Simulation summary

Formula	Space group	Functional	Remark	Electron thermal conductivity k_e at room temperature (WF law) [W m-1 K-1]	B/G ratio	Compressional wave velocity [km/s]	Transverse speed of sound [km/s]	Average sound velocity [km/s]	Debye temperature T_D [K]	κ_min [W m-1 K-1]
Sc3S4	#139	DFT (r2SCAN)	metallic, and in good metals electrons carry most of the heat	28	1.48	7.31	4.36	4.83	533	1.2